Calculated properties

ferroelectric orthorhombic HfO2, Ta-Sr pair (Ta_Hf–Sr_Hf), charge -2, spin 1/2, about C1 symmetry, nucleus: Ta with 7 O at 1.90 to 2.30 Å, part of the defect and with the most spin; hybrid DFT (HSE06) (remark: transition-metal guests' couplings missed their lab check; much of the isotropic part may be the PAW potential's error; the PAW potential made test molecules' isotropic parts too large; the electron may be partly the host's own; the orbital term is left out, and may be large; the isotropic part lacks core polarization; in a test radical the isotropic part was over 25% off the all-electron value); ¹⁸¹Ta principal hyperfine constant of smallest magnitude -403 MHz; A(¹⁸¹Ta) principal component (intermediate in magnitude) -421 MHz; ¹⁸¹Ta hyperfine tensor principal value of largest magnitude -635 MHz